Calculated properties

* PtNiCu3(110) slab (Imm2, No. 44), 8.4 Å film: OFR2 work function 5.07 eV
* Mg4PdAl(100) slab (I422, No. 97), 6.7 Å film: MS-B86bl work function 3.16 eV